Relaxed structures from a DFT study of these cases:
- an O vacancy with added H and Cl near the interface of SiO2 on Si(001) (model 2)
- an O vacancy near the interface of SiO2 on Si(001) (model 2)

They can include metastable forms and reference structures, such as a clean host or a free molecule. Learned potentials proposed many of the starting structures, and made any amorphous part.

A periodic cell (ClH7O83Si167), relaxed in r2SCAN:
258
Lattice="12.1738 0 0 0 12.1738 0 0.0833 -0.0539 29.9199" pbc="T T T"
H 12.121 8.184 0.054
Si 9.063 6.955 0.201
Si 7.023 10.751 0.543
Si 4.107 5.253 0.661
O 7.848 7.937 0.663
Si 0.93 0.412 0.813
O 8.601 5.577 0.915
H 3.518 1.24 1.117
Si 10.053 3.015 1.088
O 3.861 6.804 1.054
Si 11.158 7.762 1.087
O 2.039 11.427 1.144
Si 4.904 1.765 1.216
Si 0.017 4.104 1.217
Si 10.904 11.649 1.258
Si 7.31 8.846 1.94
O 2.98 9.106 1.884
Si 6.138 0.059 2.213
Si 8.726 4.6 2.226
Si 1.124 2.341 2.295
Si 4.73 3.766 2.366
Si 3.534 7.655 2.411
Si 9.909 1.156 2.478
Si 12.046 6.075 2.461
Si 10.986 9.66 2.464
Si 2.506 10.57 2.456
Si 6.73 4.284 3.533
Si 5.579 8.008 3.507
Si 7.918 0.672 3.636
Si 9.023 9.198 3.621
Si 4.344 11.505 3.617
Si 2.948 3.015 3.676
Si 1.787 6.685 3.701
Si 10.262 5.471 3.817
Si 0.626 10.231 3.828
Si 11.633 1.823 3.871
Si 6.12 6.136 4.9
Si 3.665 1.174 4.975
Si 7.295 2.489 4.991
Si 2.381 4.848 5.048
Si 9.627 7.36 5.045
Si 4.928 9.722 5.017
Si 8.479 11.004 5.019
Si 0.033 12.118 5.125
Si 10.957 3.668 5.155
Si 1.212 8.438 5.167
Si 4.278 5.489 6.309
Si 1.876 0.579 6.413
Si 5.472 1.842 6.353
Si 9.096 3.051 6.426
Si 7.845 6.719 6.41
Si 11.489 7.9 6.433
Si 3.091 9.103 6.404
Si 6.69 10.372 6.409
Si 10.322 11.556 6.404
Si 0.603 4.285 6.482
Si 6.077 0.024 7.744
Si 4.867 3.672 7.723
Si 3.666 7.28 7.747
Si 9.726 1.212 7.762
Si 1.235 2.416 7.769
Si 8.484 4.888 7.772
Si 12.128 6.102 7.818
Si 7.267 8.547 7.777
Si 10.924 9.743 7.779
Si 2.461 10.934 7.766
Si 7.907 0.604 9.11
Si 11.571 1.803 9.12
Si 3.047 3.057 9.12
Si 6.67 4.266 9.137
Si 1.817 6.729 9.124
Si 5.449 7.925 9.136
Si 9.1 9.143 9.132
Si 0.604 10.348 9.113
Si 4.259 11.591 9.116
Si 10.305 5.475 9.159
Si 12.186 -0.017 10.503
Si 3.646 1.224 10.497
Si 7.28 2.405 10.473
Si 10.935 3.62 10.478
Si 2.42 4.891 10.467
Si 6.074 6.111 10.496
Si 9.707 7.331 10.492
Si 1.2 8.549 10.507
Si 4.828 9.769 10.475
Si 8.522 10.976 10.496
Si 9.11 2.977 11.826
Si 0.586 4.277 11.815
Si 4.239 5.5 11.84
Si 6.657 10.393 11.796
Si 1.836 0.593 11.883
Si 5.47 1.808 11.864
Si 7.897 6.74 11.86
Si 11.521 7.95 11.857
Si 3.012 9.196 11.873
Si 10.367 11.548 11.879
Si 8.496 4.834 13.112
Si 9.743 1.182 13.247
Si 1.239 2.468 13.165
Si 4.89 3.667 13.183
Si 12.088 6.094 13.163
Si 3.616 7.345 13.173
Si 7.276 8.63 13.17
Si 6.03 12.134 13.24
Si 10.957 9.744 13.305
Si 2.414 10.967 13.345
Si 11.614 1.889 14.541
Si 3.082 3.038 14.521
Si 6.724 4.284 14.532
Si 10.246 5.45 14.514
Si 1.732 6.762 14.458
Si 5.466 7.973 14.496
Si 7.873 0.525 14.567
Si 9.046 9.242 14.615
Si 4.272 11.511 14.73
Si 0.577 10.367 14.752
Si 2.538 4.982 15.714
Si 7.43 2.444 15.806
Si 6.29 6.221 15.809
Si 9.268 7.219 15.75
Si 11.016 3.707 15.946
Si 12.156 0.146 16.012
Si 3.707 1.272 15.975
Si 1.1 8.416 16.045
Si 4.82 9.578 16.107
Si 8.465 11.007 16.144
O 7.794 6.728 16.411
H 11.733 6.002 16.756
Si 11.277 7.396 16.992
Si 4.196 6.024 17.058
Si 10.101 0.28 17.236
Si 5.636 2.005 17.191
Si 9.344 2.596 17.193
Si 0.833 4.278 17.155
Si 1.888 0.639 17.345
Si 3.185 8.228 17.325
Si 6.704 9.989 17.521
O 5.505 3.43 17.979
H 2.279 11.554 18.036
O 6.054 0.918 18.321
Si 1.682 2.641 18.549
O 11.031 7.551 18.599
O 9.025 3.302 18.659
Si 4.338 4.322 18.676
Cl 0.996 5.598 18.835
O 3.03 8.547 18.932
O 10.326 10.03 18.873
O 3.143 3.255 18.97
Si 6.02 11.637 19.014
Si 10.61 11.563 19.322
Si 7.121 8.461 19.395
O 6.265 7.058 19.451
Si 10.246 8.572 19.553
O 4.534 11.409 19.627
O 8.697 8.137 19.685
O 12.151 11.741 19.835
O 0.746 2.652 19.873
O 4.869 4.882 20.097
O 7.079 11.634 20.244
Si 8.972 3.106 20.267
Si 2.99 8.32 20.539
O 8.056 1.834 20.63
Si 5.403 6.311 20.629
H 6.605 9.221 20.555
O 9.679 11.923 20.606
O 10.465 2.806 20.792
O 2.365 0.022 20.868
O 11.046 8.672 20.943
Si 8.21 0.282 21.043
O 8.337 4.387 21.034
O 4.115 7.236 21
O 1.496 7.916 21.009
Si 3.699 11.272 21
Si 12.012 2.659 21.199
O 3.32 9.727 21.247
Si 0.784 12.075 21.212
Si 12.224 7.894 21.737
O 11.73 6.359 21.792
O 0.166 1.233 21.896
O 6.37 5.944 21.886
O 0.168 3.828 22.245
O 4.619 11.726 22.241
Si 7.376 4.734 22.307
O 0.656 10.877 22.263
H 8.047 0.095 22.485
O 6.586 3.381 22.745
Si 12.031 5.254 22.918
O 0.087 8.582 23.214
O 8.246 5.192 23.601
Si 12.218 10.167 23.564
O 1.163 5.758 23.706
Si 4.61 0.007 23.786
O 4.949 1.579 23.791
O 10.717 10.739 23.787
O 10.827 5.249 23.98
Si 6.119 2.63 24.103
O 3.143 11.889 24.404
Si 9.444 4.762 24.612
O 9.563 3.149 24.73
O 5.716 11.409 24.66
O 7.34 1.829 24.824
O 8.212 10.629 24.776
O 5.594 6.361 24.942
O 0.967 10.472 24.867
O 3.242 5.186 25.014
O 6.318 8.883 24.951
Si 9.734 11.081 25.026
O 5.524 3.749 25.094
O 9.675 0.521 25.243
Si 1.658 5.385 25.182
Si 8.839 1.896 25.444
Si 6.734 10.388 25.361
Si 4.753 5.094 25.496
Si 2.389 10.959 25.483
O 0.975 3.964 25.608
Si 6.052 7.598 25.874
O 3.318 9.693 25.876
O 9.233 5.442 26.072
O 1.29 6.608 26.186
O 10.314 10.16 26.22
O 2.916 2.438 26.566
O 7.395 7.231 26.694
O 0.453 1.544 26.814
Si 1.38 2.898 26.768
O 4.874 7.906 26.94
O 2.151 11.741 26.876
O 8.762 2.224 27.023
O 6.685 10.526 26.994
O 4.742 5.164 27.113
H 3.628 2.659 27.177
Si 8.294 6.016 27.262
Si 3.738 8.99 27.284
O 12.024 8.492 27.49
Si 1.099 7.421 27.578
Si 11.132 9.862 27.57
Si 0.906 0.22 27.666
O 7.317 4.811 27.758
O 2.433 8.284 27.924
O 12.008 11.199 27.85
O 5.44 2.919 28.077
O 1.143 3.682 28.146
Si 5.781 4.511 28.149
O 5.506 0.293 28.262
O 4.415 10.055 28.314
Si 5.833 10.865 28.36
O 9.284 0.148 28.493
Si 8.873 1.716 28.537
O 9.154 6.598 28.512
O 0.918 6.272 28.724
O 10.006 9.78 28.76
Si 5.862 1.673 29.04
O 1.275 0.736 29.161
O 7.456 1.813 29.303
Si 1.31 4.784 29.295
O 9.874 2.649 29.397
O 5.495 5.13 29.607
Si 9.392 11.089 29.581
O 2.883 4.723 29.745

A periodic cell (ClH7O83Si167, charge +1, net moment 1 μB), relaxed in r2SCAN:
258
Lattice="12.1738 0 0 0 12.1738 0 0.0833 -0.0539 29.9199" pbc="T T T"
H 12.123 8.179 0.069
Si 9.058 6.943 0.201
Si 7.008 10.745 0.538
Si 4.106 5.249 0.669
O 7.845 7.925 0.675
Si 0.919 0.405 0.826
O 8.599 5.565 0.922
H 3.509 1.234 1.131
Si 10.052 3.004 1.093
O 3.865 6.799 1.071
Si 11.151 7.75 1.09
Si 4.897 1.759 1.22
Si 0.016 4.093 1.217
O 2.026 11.418 1.159
Si 10.892 11.64 1.268
Si 7.302 8.842 1.937
O 2.967 9.095 1.905
Si 6.13 0.049 2.214
Si 8.722 4.589 2.231
Si 1.119 2.332 2.304
Si 4.726 3.757 2.373
Si 3.53 7.646 2.422
Si 9.9 1.145 2.489
Si 12.041 6.063 2.463
Si 10.973 9.646 2.469
Si 2.495 10.561 2.466
Si 6.725 4.273 3.538
Si 5.578 7.999 3.522
Si 7.909 0.66 3.643
Si 9.011 9.187 3.632
Si 4.34 11.496 3.624
Si 2.944 3.003 3.682
Si 1.776 6.668 3.712
Si 10.258 5.458 3.824
Si 0.61 10.22 3.839
Si 11.627 1.816 3.878
Si 6.117 6.124 4.905
Si 3.661 1.162 4.983
Si 7.29 2.478 4.997
Si 9.621 7.346 5.048
Si 4.921 9.711 5.025
Si 8.469 10.992 5.027
Si 2.38 4.832 5.056
Si 0.023 12.105 5.134
Si 10.955 3.657 5.165
Si 1.205 8.422 5.173
Si 4.273 5.48 6.317
Si 1.87 0.572 6.418
Si 5.468 1.833 6.359
Si 9.09 3.04 6.432
Si 7.837 6.708 6.42
Si 11.477 7.889 6.443
Si 3.08 9.095 6.414
Si 6.683 10.365 6.421
Si 10.314 11.544 6.415
Si 0.599 4.276 6.491
Si 4.865 3.661 7.726
Si 6.072 0.016 7.755
Si 9.72 1.201 7.769
Si 1.234 2.405 7.777
Si 8.483 4.877 7.777
Si 12.128 6.09 7.825
Si 3.66 7.267 7.755
Si 7.26 8.534 7.785
Si 10.916 9.728 7.79
Si 2.451 10.922 7.775
Si 7.904 0.597 9.121
Si 11.564 1.794 9.124
Si 3.045 3.053 9.124
Si 6.663 4.256 9.139
Si 1.808 6.724 9.134
Si 5.438 7.92 9.144
Si 9.088 9.134 9.145
Si 0.598 10.342 9.124
Si 4.254 11.588 9.122
Si 10.296 5.469 9.166
Si 3.645 1.22 10.499
Si 7.282 2.4 10.478
Si 10.932 3.61 10.48
Si 2.418 4.883 10.473
Si 6.071 6.099 10.494
Si 9.704 7.32 10.501
Si 1.196 8.54 10.518
Si 4.822 9.761 10.484
Si 8.514 10.964 10.509
Si 12.177 12.149 10.513
Si 9.102 2.979 11.839
Si 0.575 4.27 11.815
Si 4.235 5.497 11.843
Si 6.648 10.393 11.81
Si 1.835 0.591 11.88
Si 5.47 1.804 11.867
Si 7.882 6.732 11.861
Si 11.514 7.953 11.865
Si 3.009 9.196 11.879
Si 10.358 11.542 11.891
Si 8.495 4.839 13.126
Si 1.233 2.459 13.162
Si 4.897 3.663 13.179
Si 12.084 6.087 13.158
Si 3.626 7.342 13.177
Si 7.27 8.614 13.171
Si 9.726 1.173 13.254
Si 10.956 9.74 13.322
Si 2.413 10.969 13.342
Si 6.022 12.135 13.255
Si 1.739 6.736 14.439
Si 11.602 1.871 14.534
Si 3.085 3.023 14.509
Si 6.716 4.286 14.545
Si 10.247 5.463 14.524
Si 5.466 7.974 14.514
Si 7.856 0.532 14.597
Si 9.034 9.222 14.613
Si 4.265 11.504 14.744
Si 0.597 10.358 14.754
Si 2.565 4.967 15.69
Si 7.412 2.457 15.839
Si 6.3 6.22 15.827
Si 9.296 7.195 15.788
Si 10.977 3.695 15.902
Si 12.14 0.137 16.026
Si 3.684 1.265 15.976
Si 1.134 8.374 16.019
Si 4.83 9.577 16.131
Si 8.453 10.992 16.154
O 7.806 6.715 16.427
H 10.784 9.633 16.827
Si 0.784 4.275 17.034
Si 11.11 8.178 16.998
Si 4.192 6.018 17.071
Si 5.597 1.998 17.206
Si 9.338 2.601 17.222
Si 10.091 0.259 17.271
Si 3.189 8.222 17.326
Si 1.857 0.679 17.361
Si 6.716 9.963 17.562
O 5.392 3.375 18.052
H 2.25 11.614 18.084
O 6.056 0.875 18.276
Si 1.572 2.703 18.532
Cl 0.594 5.746 18.509
O 11.059 7.924 18.612
O 9.053 3.36 18.666
Si 4.265 4.335 18.717
O 3 8.536 18.925
O 2.982 3.38 19.02
Si 6.023 11.628 19.038
O 9.844 10.151 19.252
Si 7.107 8.41 19.433
Si 10.467 11.632 19.442
O 6.142 7.085 19.489
O 4.527 11.419 19.633
O 8.648 7.924 19.705
Si 10.105 8.629 19.698
O 0.532 2.735 19.774
O 12.043 11.639 19.878
O 4.805 4.888 20.134
Si 8.892 3.208 20.277
O 7.082 11.694 20.267
Si 2.918 8.335 20.536
O 7.888 1.983 20.584
H 6.684 9.232 20.591
O 9.652 0.09 20.692
Si 5.308 6.325 20.679
O 2.302 0.012 20.801
O 10.343 2.896 20.909
O 8.248 4.503 21.01
O 4.001 7.225 21.036
O 1.402 7.979 20.961
Si 3.65 11.285 20.984
Si 8.117 0.461 21.071
O 10.925 8.666 21.073
Si 11.916 2.696 21.182
O 3.282 9.739 21.231
Si 0.731 12.065 21.202
O 0.124 1.257 21.817
O 11.727 6.362 21.8
Si 12.175 7.909 21.772
O 6.278 5.982 21.938
O 0.174 3.834 22.227
O 4.54 11.757 22.236
Si 7.325 4.793 22.327
O 0.66 10.923 22.317
H 7.921 0.303 22.513
O 6.574 3.42 22.775
Si 12.024 5.248 22.92
O 0.107 8.598 23.244
O 8.23 5.24 23.6
Si 12.216 10.182 23.598
O 1.152 5.754 23.712
Si 4.579 0.024 23.785
O 4.937 1.591 23.782
O 10.707 10.739 23.805
O 10.814 5.237 23.974
Si 6.099 2.643 24.118
O 3.124 11.914 24.435
Si 9.421 4.778 24.605
O 5.696 11.405 24.627
O 9.519 3.163 24.725
O 7.31 1.833 24.845
O 8.194 10.638 24.773
O 6.306 8.883 24.95
O 0.951 10.486 24.909
O 3.224 5.2 25.038
O 5.588 6.356 24.961
Si 9.714 11.09 25.035
O 5.493 3.746 25.121
O 9.654 0.531 25.245
Si 1.638 5.386 25.192
Si 6.712 10.394 25.346
Si 8.816 1.904 25.448
Si 4.734 5.099 25.517
Si 2.381 10.973 25.51
O 0.957 3.963 25.616
Si 6.043 7.603 25.881
O 3.314 9.705 25.887
O 9.223 5.454 26.07
O 1.259 6.608 26.192
O 10.288 10.172 26.237
O 2.906 2.436 26.551
O 7.386 7.244 26.706
O 0.443 1.543 26.828
Si 1.372 2.895 26.768
O 4.865 7.911 26.947
O 2.147 11.742 26.911
O 8.755 2.228 27.03
O 6.656 10.54 26.98
O 4.725 5.172 27.136
H 3.623 2.647 27.158
Si 8.284 6.023 27.26
Si 3.726 8.99 27.29
O 12.008 8.494 27.504
Si 1.082 7.422 27.582
Si 11.117 9.865 27.576
Si 0.892 0.22 27.682
O 7.308 4.817 27.76
O 2.42 8.282 27.925
O 11.992 11.201 27.867
O 5.434 2.922 28.086
O 1.153 3.678 28.152
Si 5.775 4.515 28.157
O 5.489 0.295 28.271
O 4.401 10.052 28.329
Si 5.814 10.867 28.351
O 9.274 0.144 28.502
Si 8.864 1.713 28.54
O 9.149 6.593 28.516
O 0.91 6.272 28.733
O 9.995 9.774 28.774
Si 5.855 1.675 29.043
O 1.255 0.738 29.18
O 7.449 1.808 29.312
Si 1.309 4.783 29.295
O 9.869 2.638 29.407
O 5.496 5.123 29.623
Si 9.38 11.083 29.584
O 2.876 4.725 29.764

A periodic cell (ClH7O83Si167, charge +2), relaxed in r2SCAN:
258
Lattice="12.1738 0 0 0 12.1738 0 0.0833 -0.0539 29.9199" pbc="T T T"
H 12.129 8.185 0.056
Si 9.071 6.958 0.21
Si 7.027 10.754 0.532
Si 4.111 5.255 0.666
O 7.854 7.942 0.662
Si 0.935 0.411 0.81
O 8.603 5.584 0.93
H 3.524 1.237 1.122
Si 10.063 3.014 1.084
O 3.866 6.805 1.058
Si 11.167 7.761 1.089
O 2.045 11.427 1.142
Si 4.91 1.766 1.216
Si 0.027 4.102 1.211
Si 10.91 11.647 1.252
Si 7.314 8.85 1.934
O 2.985 9.104 1.889
Si 6.147 0.059 2.206
Si 8.734 4.594 2.226
Si 1.134 2.339 2.289
Si 4.737 3.764 2.368
Si 3.541 7.654 2.413
Si 9.921 1.154 2.476
Si 12.055 6.071 2.459
Si 10.995 9.66 2.462
Si 2.513 10.57 2.452
Si 6.738 4.276 3.53
Si 5.589 8.005 3.504
Si 7.929 0.665 3.629
Si 9.031 9.193 3.615
Si 4.355 11.502 3.61
Si 2.956 3.008 3.674
Si 1.795 6.678 3.7
Si 10.274 5.461 3.816
Si 0.635 10.227 3.825
Si 11.648 1.816 3.867
Si 6.13 6.129 4.891
Si 3.676 1.167 4.97
Si 7.307 2.481 4.984
Si 2.392 4.84 5.046
Si 9.638 7.354 5.037
Si 4.938 9.719 5.012
Si 8.49 10.998 5.012
Si 0.046 12.111 5.124
Si 10.972 3.658 5.151
Si 1.222 8.433 5.163
Si 5.486 1.833 6.344
Si 4.291 5.481 6.302
Si 1.893 0.567 6.411
Si 9.111 3.036 6.418
Si 7.856 6.707 6.399
Si 11.499 7.89 6.426
Si 3.103 9.096 6.399
Si 6.703 10.365 6.401
Si 10.332 11.544 6.397
Si 0.616 4.273 6.479
Si 6.094 0.018 7.736
Si 4.881 3.662 7.712
Si 3.68 7.272 7.74
Si 9.734 1.197 7.757
Si 1.249 2.401 7.764
Si 8.5 4.875 7.756
Si 12.141 6.091 7.81
Si 7.278 8.534 7.763
Si 10.935 9.732 7.772
Si 2.482 10.923 7.767
Si 7.918 0.593 9.111
Si 11.581 1.781 9.109
Si 3.065 3.039 9.109
Si 6.691 4.249 9.119
Si 10.318 5.462 9.147
Si 1.831 6.714 9.113
Si 5.464 7.917 9.128
Si 9.107 9.127 9.118
Si 0.619 10.337 9.104
Si 4.288 11.577 9.116
Si 3.666 1.208 10.489
Si 7.288 2.397 10.473
Si 10.94 3.598 10.458
Si 2.439 4.874 10.451
Si 6.101 6.096 10.47
Si 9.72 7.319 10.477
Si 1.224 8.537 10.492
Si 4.867 9.759 10.482
Si 8.524 10.952 10.486
Si 12.195 12.138 10.502
Si 9.122 2.965 11.821
Si 0.598 4.24 11.782
Si 4.275 5.473 11.807
Si 7.913 6.731 11.847
Si 11.54 7.944 11.834
Si 6.69 10.376 11.833
Si 1.854 0.573 11.869
Si 5.479 1.793 11.869
Si 3.038 9.191 11.854
Si 10.362 11.52 11.863
Si 1.243 2.44 13.149
Si 8.496 4.83 13.1
Si 12.116 6.072 13.105
Si 3.702 7.337 13.114
Si 9.714 1.141 13.223
Si 4.898 3.657 13.183
Si 7.332 8.6 13.205
Si 10.977 9.725 13.301
Si 2.436 10.952 13.337
Si 6.036 12.127 13.261
Si 1.812 6.71 14.328
Si 11.601 1.799 14.477
Si 3.077 3.017 14.518
Si 6.737 4.263 14.535
Si 10.283 5.433 14.475
Si 5.507 7.958 14.51
Si 7.869 0.523 14.599
Si 9.114 9.216 14.677
Si 0.583 10.377 14.74
Si 4.268 11.503 14.743
Si 2.576 5.004 15.685
Si 10.934 3.61 15.812
Si 6.317 6.192 15.812
Si 9.306 7.133 15.792
Si 7.4 2.443 15.854
Si 1.243 8.362 15.886
Si 3.678 1.263 15.985
Si 12.139 0.141 16.056
Si 4.859 9.577 16.107
Si 8.471 10.995 16.172
O 7.837 6.674 16.442
Si 0.732 4.222 16.88
Si 11.41 7.504 16.879
Si 4.225 6.015 17.073
Si 5.584 1.97 17.212
Si 9.325 2.6 17.226
Si 10.085 0.265 17.296
Si 3.239 8.218 17.301
Si 1.839 0.771 17.381
Si 6.736 9.956 17.549
O 5.334 3.315 18.096
H 2.202 11.749 18.185
O 6.064 0.827 18.252
Cl 12.089 5.872 18.271
O 11.322 8.617 18.265
H 12.183 9 18.515
Si 1.53 2.826 18.561
O 9.106 3.402 18.659
Si 4.281 4.362 18.732
O 2.924 8.553 18.884
O 2.912 3.54 19.062
Si 6.038 11.603 19.052
O 8.932 7.794 19.19
Si 7.327 8.327 19.256
O 9.693 10.25 19.424
O 6.327 7.052 19.455
Si 10.409 11.723 19.501
Si 10.159 8.75 19.564
O 4.534 11.379 19.621
O 0.458 2.907 19.769
O 11.997 11.596 19.884
O 4.885 4.92 20.119
Si 8.881 3.246 20.267
O 7.081 11.709 20.292
O 7.844 2.034 20.515
Si 2.972 8.335 20.502
H 7.255 9.098 20.518
Si 5.428 6.348 20.644
O 2.294 0.007 20.748
O 9.632 0.208 20.75
O 11.097 8.538 20.807
O 10.309 2.922 20.947
O 4.14 7.298 20.924
O 1.489 7.857 20.946
O 8.248 4.545 20.994
Si 3.645 11.288 20.97
Si 8.069 0.539 21.087
Si 11.884 2.733 21.2
O 3.244 9.745 21.208
Si 0.733 12.061 21.178
O 0.132 1.272 21.736
Si 0.073 7.83 21.731
O 11.737 6.31 21.791
O 6.331 6.023 21.944
O 4.527 11.767 22.215
O 0.163 3.809 22.292
Si 7.352 4.809 22.344
O 0.669 10.933 22.296
H 7.85 0.424 22.527
O 6.597 3.435 22.768
Si 12.034 5.238 22.967
O 0.068 8.604 23.145
O 8.266 5.253 23.602
Si 12.218 10.18 23.573
O 1.171 5.78 23.709
Si 4.588 0.027 23.774
O 4.96 1.592 23.752
O 10.713 10.736 23.777
O 10.829 5.269 24.012
Si 6.116 2.648 24.112
O 3.13 11.91 24.412
Si 9.437 4.783 24.634
O 5.711 11.398 24.59
O 9.539 3.167 24.715
O 8.205 10.647 24.748
O 7.331 1.837 24.826
O 6.327 8.883 24.939
O 0.979 10.441 24.864
O 3.254 5.226 25.007
O 5.626 6.354 24.957
Si 9.725 11.092 25.023
O 5.503 3.749 25.105
O 9.674 0.535 25.218
Si 1.671 5.404 25.194
Si 6.725 10.397 25.334
Si 8.835 1.907 25.442
Si 4.756 5.107 25.513
Si 2.394 10.961 25.492
O 0.989 3.977 25.595
Si 6.067 7.607 25.88
O 3.336 9.704 25.871
O 9.23 5.453 26.089
O 1.285 6.627 26.184
O 10.31 10.169 26.209
O 2.929 2.459 26.538
O 7.41 7.257 26.707
O 0.462 1.557 26.805
Si 1.392 2.909 26.759
O 4.88 7.913 26.934
O 2.142 11.742 26.877
O 8.772 2.23 27.019
O 6.668 10.556 26.961
O 4.732 5.174 27.127
H 3.635 2.636 27.169
Si 8.292 6.032 27.279
Si 3.746 8.997 27.283
O 12.025 8.507 27.487
Si 1.099 7.435 27.582
Si 11.127 9.872 27.566
Si 0.899 0.231 27.665
O 7.31 4.827 27.757
O 11.994 11.217 27.838
O 2.436 8.298 27.918
O 5.439 2.927 28.078
O 1.159 3.696 28.134
Si 5.778 4.519 28.158
O 5.505 0.305 28.258
O 4.421 10.063 28.311
Si 5.834 10.878 28.346
O 9.282 0.151 28.488
Si 8.877 1.72 28.535
O 9.164 6.599 28.524
O 0.926 6.281 28.723
O 10.002 9.784 28.753
Si 5.866 1.682 29.039
O 1.273 0.742 29.159
O 7.46 1.822 29.299
Si 1.319 4.791 29.289
O 9.883 2.646 29.396
O 5.502 5.132 29.619
Si 9.392 11.092 29.576
O 2.888 4.725 29.751
